LDA run on VPd3 (space group Pm-3m) finished: density of electronic states g(E) within roughly 0.2 eV on either side of the Fermi level = 1.197 states/eV per atom, average Fermi velocity = 2.106 10⁵ m/s, spin polarization ratio near the Fermi energy = 89.24 %, largest local spin magnetic moment μ_spin = 1.295 μ_B
r²SCAN run on BaAgBi (space group P-6m2), (11-20) surface, 9.7 Å film finished: electron affinity χ = 3.01 eV
HSE06 run on L21 MnCo2Si finished: density of electronic states g(E) within roughly 0.4 eV on either side of the Fermi level = 0.246 states/eV per atom, largest local spin magnetic moment μ_spin = 3.435 μ_B; vs lab value: ordered moment = 3.57 μB (Heusler, for Mn)
r²SCAN run on HfTiAuN(001) surface (space group Cmcm), 6.4 Å thick film finished: E_surf = 1.87 J/m²
HSE06 run on Sc2S3 (space group Fddd), vanadium atom occupying a Sc lattice site (site 1 of 2), 1 out of 16 finished: unit-cell edge length a = 7.405 Å, unit cell dimension b = 10.40 Å, c lattice constant = 21.97 Å, avg. dopant–NN distance (6 neighbors) = 2.485 Å, change in cell volume per atom = -0.880 %
r²SCAN run on Al4P2AsSb (space group I-4), C atom occupying a P lattice site (CP) (site 1 of 2), 1 out of 8 finished: unit-cell edge length a = 5.636 Å, c lattice constant = 11.22 Å, avg. dopant–NN distance (4 neighbors) = 1.993 Å, change in cell volume per atom = -3.410 %
r²SCAN run on LaTl5S4(110) surface (space group C2/m), 8.1 Å thick film finished: electron affinity χ = 3.42 eV
PBEsol+DMFT run on VSiSb (space group P4/nmm) finished: theoretical E_gap = 0.00 eV
HISS run on WRu4Al3 (space group I4/mmm) finished: density of electronic states g(E) within roughly 0.2 eV on either side of the Fermi level = 0.197 states/eV per atom
HSE06 run on Ti3TaMo8(001) surface (space group Immm), 4.8 Å thick film (remark: doubtful: it includes the strain energy of another functional's geometry) finished: E_surf = 3.95 J/m²
r²SCAN run on YScPd2 (space group Immm) finished: K_0 = 107 GPa
r²SCAN run on InAu2Sb (space group Pm), neutral missing Sb atom (VSb), 32 atoms per supercell finished: mean outward relaxation of the nearest neighbours around the defect = 0.009 Å, maximum host-atom displacement Δr_max = 0.253 Å
OFR2 run on Ca2Au3InAl4 (space group P-4m2) finished: density of electronic states g(E) within roughly 0.4 eV on either side of the Fermi level = 0.399 states/eV per atom
TPSS run on NiAsO4 (space group I41md) (remark: doubtful: it includes the strain energy of another functional's geometry) finished: ΔE_f = -0.98 eV atom⁻¹
r²SCAN run on Mg2ZnS3 (space group Cc), Bi substituting for Mg (site 2 of 2), 1 in 12 finished: net spin magnetic moment per cell = 1 μ_B, largest local spin magnetic moment μ_spin = 0.304 μ_B
HISS run on CoPt2Ni(11-20) surface (space group R-3m), 6.7 Å thick film finished: magnetic moment per atom = 1.00 μB per atom
LDA run on gamma′-TaCo3, Au atom occupying a Co lattice site (AuCo), 1 out of 24 finished: density of electronic states g(E) within roughly 0.4 eV on either side of the Fermi level = 1.088 states/eV per atom
r²SCAN run on ZrNbSi(010) surface (space group Pnma), 5.4 Å thick film finished: E_surf = 2.48 J/m²
PBEsol run on Rb2LiRhBr6(11-20) surface (space group P-3m1), 10.9 Å thick film finished: theoretical E_gap = 1.14 eV
HSE06 run on Rb2BaCd2S4 (space group C2/m) finished: D_calc = 3.886 g/cc, ⟨d_NN⟩ = 2.806 Å, unit-cell edge length a = 16.92 Å, unit cell dimension b = 4.341 Å, c lattice constant = 8.388 Å, interaxial angle β in the conventional cell = 113.5 °
r²SCAN run on TiTaSn, slab cut parallel to the (001) plane, around 7 angstroms thick, outermost tin swapped out for lead finished: E_vac − E_F = 3.92 eV
r²SCAN+rVV10 run on Fe3PtNi3(100) surface (space group I4mm), 6.4 Å thick film finished: density of electronic states g(E) within roughly 0.2 eV on either side of the Fermi level = 0.733 states/eV per atom, spin polarization ratio near the Fermi energy = -52.54 %, largest local spin magnetic moment μ_spin = 3.291 μ_B
HSE06 run on Pb2STe(11-20) surface (space group R3m), 10.6 Å thick film finished: theoretical E_gap = 1.75 eV
r²SCAN+SOC run on SrHfP2(11-20) surface (space group R3m), 9.6 Å thick film finished: electron affinity χ = 3.34 eV
SevenNet-l3i5 (machine-learned potential) run on Sn7Ge2Si5 (space group Imm2), Al atom occupying a Sn lattice site (AlSn) (site 6 of 7), 1 out of 14 finished: substitutional energy = -0.08 eV
LDA run on InSb3S6 (space group P21/m), sheet, 1 layer finished: electron affinity χ = 4.78 eV
HSE06 run on ScTeSe(010) surface (space group Cmcm), 21.7 Å thick film finished: theoretical E_gap = 0.00 eV
optB88-vdW run on ZrMo3S7Cl (space group P1), far configuration (remark: doubtful: it includes the strain energy of another functional's geometry) finished: energy change ΔE on forming the pair from isolated defects = 1.590 eV
HSE06 run on RbMnSe2(100) surface (space group I-4m2), 3.9 Å thick film finished: density of electronic states g(E) within roughly 0.2 eV on either side of the Fermi level = 0.194 states/eV per atom, spin polarization ratio near the Fermi energy = 100 %, largest local spin magnetic moment μ_spin = 4.012 μ_B
LDA run on CdI2 (space group P-3m1), Zn atom occupying a Cd lattice site (ZnCd) (site 3 of 3), 1 out of 12 finished: substitutional energy = 0.26 eV
PBEsol run on Y6MnAs2 (space group P-62m), (10-10) surface, 6.7 Å film finished: density of electronic states g(E) within roughly 0.2 eV on either side of the Fermi level = 0.985 states/eV per atom, largest local spin magnetic moment μ_spin = 2.130 μ_B
HSE06 run on SrRuNiSi2(100) surface (space group I-4m2), 6.0 Å thick film (remark: doubtful: it includes the strain energy of another functional's geometry) finished: E_surf = 1.54 J/m²